Within HSE06 on r2SCAN geometries, an In atom (neighbours O at 2.07, 2.10, 2.30, 2.34 and 2.61 Å; nearest metal Ga at 3.04 Å; 2.12 Å from the defect) with the most spin in its sphere at an O vacancy holding two H (charge +1; as H2; the missing O was bonded to 2 In and 1 Ga; nearest metals In at 2.1 Å, Ga at 2.3 Å, In at 3.0 Å, Ga at 3.7 Å and Ga at 3.8 Å) in amorphous InGaZnO<sub>4</sub> (a-InGaZnO<sub>4</sub>) (remark: not checked against measurements; a learned potential made the glass; it may ionize in a larger cell; this method's Ga and In couplings were 30 to 70% too small in two measured radicals; the isotropic part lacks core polarization; this form is never the stable one in HSE06) is found to have an isotropic ¹¹⁵In hyperfine coupling of 6773 MHz, a principal ¹¹⁵In hyperfine value (smallest in size) of 6687 MHz, a principal ¹¹⁵In hyperfine value (middle in size) of 6688 MHz and a principal ¹¹⁵In hyperfine value (largest in size) of 6944 MHz.
Within r2SCAN+rVV10, adsorbed HF on alpha-quartz SiO<sub>2</sub>(0001), 9.7 geminal SiOH/nm² (adsorbed as the whole molecule, 0.70 per square nanometre) is found to have a net Bader charge on the adsorbate of -0.03 e and a vacuum level shift on adsorption of 0.20 eV.
The reaction Ru(dmpd)2 → C14H21Ru* + H* (by C-H scission; Ru(dmpd)2 = bis(2,4-dimethylpentadienyl)ruthenium) at a full inhibitor layer of aniline (bound by aniline → C6H6N* + ½ H2; 1.9 per nm²), less one molecule per cell, on clean Ru(0001) surface (1.57 nm² supercell) was studied in optB88-vdW//r2SCAN+rVV10 (remark: not checked against measurements), where its transition-state energy (relative to the separated reactants) equals -1.73 eV, its activation barrier (from the adsorbed state) equals 0.09 eV, its shift of the transition-state energy by the inhibitor (inhibited less uninhibited surface, each at its best site) equals 0.88 eV and its reaction energy (from the separated reactants to the adsorbed products) equals -2.46 eV.
Within RPBE on r2SCAN+rVV10 geometries, Pb (single atom) / free-standing pristine 1L 1T-SnS<sub>2</sub> (remark: the same calculation in r2SCAN+rVV10 missed its lab check; may not be converged) is found to have a binding energy (at its deepest site, against the free atom, positive if bound) of 1.84 eV.
The reaction O-H* + HfI4 → O-HfI3* + HI at a full inhibitor layer of bis(dimethylamino)dimethylsilane (bound by SiMe2(NMe2)2 + H* → SiC4H12N* + C2H7N; 1.7 per nm²), less one molecule per cell, on amorphous HfO<sub>2</sub> film surface with an areal OH density of 6.7/nm² (1.19 nm² slab cell, gas phase at 10 Pa) was studied in transition-state theory on rev-vdW-DF2//r2SCAN+rVV10 (remark: not checked against measurements; from a constrained structure, not a true saddle; one patch of a glass that a learned potential made; other bonds change too; the top may be a constrained point on the way into the layer; with estimated vibrations), where its log10 of the reverse rate constant in s⁻¹ (250 °C) equals 2.0.
gaseous Cu(C2H5) was studied in ωB97X-D3(BJ), where its dipole moment equals 2.28 D.
a single Mo adatom at a close-packed step, with Zn in every second site of its edge, of Mo(110) was studied in RPBE (remark: the same calculation in r2SCAN+rVV10 missed its lab check on metal adatoms; the adatom is metastable, as it's lower once it enters or rearranges the surface; the added element's arrangement is assumed), where its adsorption energy at the step's foot, from the free atom (negative if bound) equals -5.137 eV.
Within DD-RSH-CAM, interstitial cobalt in anatase (titanium dioxide) (remark: a lower state may be missing; less sure for a partly filled d or f shell; an unsure finite-size correction; this method missed its lab check) is found to have a transition level above valence band (+5/+4) of 0.35 eV and a transition level below conduction band (+5/+4) of 4.31 eV.
the dication [Co(C<sub>3</sub>H<sub>10</sub>N<sub>2</sub>)(H<sub>2</sub>O)<sub>4</sub>]²⁺ in water (octahedral, quartet, ligand bound by 2 amine N; ligand, in any protonation state: 1,3-diaminopropane) was studied in ωB97M-V/SMD//B3LYP-D4 with no outer waters, where its intrinsic atomic orbital charge on Co equals 1.39 e, its intrinsic atomic orbital charge on the 1,3-diaminopropane ligand equals 0.27 e, its mean intrinsic atomic orbital charge per water ligand equals 0.08 e, its intrinsic atomic orbital charge on the most positive H equals 0.433 e and its spin population on Co equals 2.78.
Within RPBE ΔSCF on r2SCAN+rVV10 geometries, a surface Co atom (bonded to 9 Co, and to N of the adsorbate; level with the adsorbate-free surface's top heavy atom) beside intact adsorbed pyrrole on bare Co(0001) (coverage 1.19 per nm²) (remark: its lab check passed, but had no case like this; its calibration, in a metal, may not carry over; about the mean of a spin-split line) is found to have a core-level Co 2p3/2 binding energy (from the Fermi level, calibrated to one measured line) of 778.18 eV.
Within scalar-relativistic r2SCAN, a free pair of neutral cobalt and palladium atoms (energies in the center-of-mass system, collision at zero impact parameter, lowest state found) (remark: not checked against measurements; r2SCAN's free Co atom has a configuration that isn't the lowest in CCSD(T)) is found to have a distance of closest approach (at 1 eV) of 1.727 Å, a distance of closest approach (at 3 eV) of 1.648 Å, a distance of closest approach (at 10 eV) of 1.484 Å, a distance of closest approach (at 30 eV) of 1.281 Å, a distance of closest approach (at 100 eV) of 1.036 Å and a distance of closest approach (at 300 eV) of 0.813 Å.
Within PBE0-D3(BJ)//ωB97X-D3(BJ), the reaction COCl<sub>2</sub>(g) + e⁻ → CCl<sub>2</sub>⁺(g) + O⁻(g) + e⁻ (remark: not checked against measurements) is found to have a thermochemical threshold energy at 0 K of 14.85 eV.
the gas-phase DEA reaction MoH<sub>2</sub>Cl<sub>2</sub> + e⁻ → MoHCl<sub>2</sub> + H⁻ was studied in CCSD(T)//ωB97X-D3(BJ) (remark: not checked against measurements), where its thermochemical threshold energy at 0 K equals 1.77 eV.
Within ωB97M-V//ωB97X-D3(BJ), the gas-phase dissociative ionization e⁻ + InCl3(AsH3) → InCl3⁺ + AsH3 + 2 e⁻ (remark: not checked against measurements) is found to have a thermochemical threshold energy at 0 K of 11.58 eV.
the 180° (010) wall between ferroelectric domains of Pca21 orthorhombic Hf<sub>0.5</sub>Zr<sub>0.5</sub>O<sub>2</sub> (with the tetragonal pattern reversed and the polar layers in register, which is locally Pbca, cations ordered in planes that alternate along c, at +1% biaxial strain across the polar axis) was studied in HSE06 on r2SCAN+rVV10 geometries (remark: not checked against measurements), where its theoretical band gap (of a single domain, on the supercell's k-mesh) equals 5.61 eV, its theoretical band gap (with the walls, on the supercell's k-mesh) equals 5.54 eV, its valence band edge relative to a single domain's equals 0.00 eV and its conduction band edge relative to a single domain's equals -0.07 eV.
gaseous MgMe(NH2) (name: amido(methyl)magnesium) was studied in ωB97M-V without VV10//ωB97X-D3(BJ), where its dipole moment equals 0.18 D.
Within DFT (r2SCAN), HfO<sub>2</sub> (Pca2₁) doped with Ce at 6.25% of the cation sublattice ((111) film, -2% biaxial strain, Hf<sub>30</sub>Ce<sub>2</sub>O<sub>64</sub> SQS cell, single domain, axis 1 = long axis, axis 3 ∥ P (fluorite reference)) (remark: not checked against measurements) is found to have a piezoelectric constant e33 of -1.58 C/m², a piezoelectric constant e31 of -1.38 C/m², a piezoelectric constant e32 of -1.48 C/m², a piezoelectric constant e15 of -0.14 C/m² and a piezoelectric constant e24 of 0.70 C/m².
the gas-phase reaction HF + Si(NH2)4 → NH3 + SiF(NH2)3 (second reactant: a molecular model of an amino group; surface modeled: silicon nitride) was studied in ωB97X-D3(BJ), where its activation entropy at 298 K and 1 bar (from separated reactants, singlet path) equals -143.1 J/(mol K) and its zero-point contribution to the activation enthalpy (from separated reactants, singlet path) equals 9.5 kJ/mol.
the aqueous cleavage of the B-N bond of B(NH2)(OH)-NHB(NH2)2 (a cluster model of boron nitride) by F⁻ (with 3 extra explicit water molecules and 1 M etchant, via an associative route) was studied in ωB97M-V/SMD//B3LYP-D4 (remark: this method missed its lab check), where its electronic energy of the product complex relative to the separated reactants equals -50.3 kJ/mol.
Within PBE0-D3(BJ), gaseous SnH3Cl is found to have a dipole moment of 2.49 D, a HOMO energy of -8.65 eV, a theoretical HOMO-LUMO gap of 7.62 eV, a zero-point energy of 55.9 kJ/mol, a standard entropy at 298 K of 276 J/(mol K) and a harmonic wavenumber of the strongest infrared band of 1972 cm-1.
Within harmonic transition-state theory on optB88-vdW//rev-vdW-DF2, the surface reaction Al(N(CH<sub>3</sub>)<sub>2</sub>)2F(ads) → Al(N(CH<sub>3</sub>)<sub>2</sub>)F(ads) + N(CH<sub>3</sub>)<sub>2</sub>(ads) on RuAl(100) with Al termination (remark: the same calculation in rev-vdW-DF2 missed its lab check on barriers) is found to have a log10 of the forward rate constant in s⁻¹ (200 °C) of 0.4, a log10 of the forward rate constant in s⁻¹ (300 °C) of 2.8, a log10 of the forward rate constant in s⁻¹ (400 °C) of 4.4, a log10 of the backward rate constant in s⁻¹ (300 °C, per site at unit coverages) of 11.1 and a log10 of the reaction probability per collision from the gas (300 °C) of 0.0.
an isolated pair of neutral K and Mn atoms (lowest electronic state found, head-on collision, by centre-of-mass energy) was studied in scalar-relativistic MP2 (remark: not checked against measurements; less sure, as one determinant describes the pair poorly), where its distance of closest approach (at 3 eV) equals 2.145 Å.
Within ωB97M-V//r2SCAN+rVV10, the reaction C2F3O2* + H2O → CF3COOH + OH* at a full inhibitor layer of CF3COOH (bound by CF3COOH + NH2* → C2O2F3* + NH3; 3.4 per nm²) on a-Si<sub>3</sub>N<sub>4</sub> with an areal density of 4.3 per nm² for NH<sub>2</sub> and 4.3 per nm² for NH (1.16 nm² supercell) (remark: r2SCAN+rVV10 missed its lab check on layers' densities and losses; its edge-sharing tetrahedra may be unusually reactive; one patch of a glass that a learned potential made; the slab has a lower form) is found to have a reaction energy (from the separated reactants to the adsorbed products) of -0.74 eV, a reaction energy (from the separated reactants to the separated products) of 0.06 eV and a desorption energy of the gaseous product of 0.80 eV.
Within ωB97M-V//ωB97X-D3(BJ), the gas-phase dissociation Si(OH)3(OMe)⁺ → Si(OH)3 + OCH3⁺ (rearranged) (remark: not checked against measurements) is found to have a dissociation energy at 0 K of 2.59 eV.
an extra Rh atom in hydrogenated amorphous silicon carbonitride (SiCN:H) with 39% H (charge 0, mean over cells' lowest sites) was studied in DFT (r2SCAN) (remark: the glass is a bond-switching model), where its Bader charge of Rh equals -0.35 e and its net spin moment equals 1 μB.
Within vdW-DF2, CF<sub>2</sub> adsorbed on a bare NiSi(010) slab, Pnma convention with the shortest lattice constant along b (coverage 0.89 per nm², reacted: split into CF (on Ni and Si) and F (on Si), 1 C-F bond opened) (remark: not checked against measurements; the thin slab distorts; the surface is metastable, as it has a lower form; other products may be lower) is found to have a reactive adsorption energy from the gas (negative if exothermic) of -3.90 eV.
The reaction WCl4* + H2 → WHCl3* + HCl on amorphous Al<sub>2</sub>O<sub>3</sub> with 7.2 OH per nm², carrying the product of O-H* + WCl<sub>5</sub> → O-WCl<sub>4</sub>* + HCl (1.11 nm² supercell) was studied in r2SCAN+rVV10 (remark: one patch of a glass that a learned potential made; the precursor's own reaction is doubtful; the slab has a lower form), where its length of the new W-H bond in the product equals 1.68 Å.
Interstitial zinc in wurtzite aluminum nitride (space group P6<sub>3</sub>mc) (uncharged) was studied in hybrid DFT (HSE06), where its on-site force constant of Zn (softest direction) equals 10.5 eV/Å², its on-site force constant of Zn (intermediate direction) equals 12.3 eV/Å² and its on-site force constant of Zn (stiffest direction) equals 26.7 eV/Å².
CH<sub>3</sub>CCH<sub>2</sub>* → CH<sub>3</sub>CCH* + H* on the Si-terminated C54-TiSi<sub>2</sub>(111) surface was studied in RPBE//rev-vdW-DF2 (remark: not checked against measurements), where its reaction energy (each species adsorbed separately) equals -0.04 eV.
Within DFT (r2SCAN), an O atom (bonded to 3 In and 1 Ga; 3.04 Å from the defect) at an O vacancy holding one H (charge +1; as H on metal; the missing O was bonded to 1 In, 1 Ga and 2 Zn; nearest metals In at 1.9 Å, Zn at 2.0 Å, Zn at 2.1 Å, Ga at 2.2 Å and Ga at 3.6 Å) in amorphous mixed oxide of indium, gallium and zinc in the atomic proportions 2:1:1 (remark: such values missed their lab check; a learned potential made the glass) is found to have a quadrupole coupling C_Q of ¹⁷O of -2.86 MHz and a field-gradient asymmetry η of 0.45.
O-deficient site (V_O) with added N close to the a-HfO<sub>2</sub>/a-In<sub>2</sub>O<sub>3</sub> interface (depth in a-HfO<sub>2</sub> = 0.0 Å, relative to interface 1) was studied in DFT (r2SCAN) (remark: one site in one model; includes a wider rearrangement of the stack; the same calculation in HSE06 missed its lab check), where its transition level above valence band of amorphous In2O3 (+4/+3) equals 0.81 eV and its transition level above valence band of amorphous In2O3 (+3/-1) equals 0.98 eV.
Within ωB97M-V/SMD//B3LYP-D4 with no outer waters, the aqueous conversion of [HfF3(OH)(H2O)2] (octahedral, singlet) to [HfF3(OH)(H2O)3] (capped octahedral, singlet) (H₂O(l) used to balance the equation) (remark: not checked against measurements) is found to have a standard Gibbs energy change at 25 °C of 28.6 kJ/mol.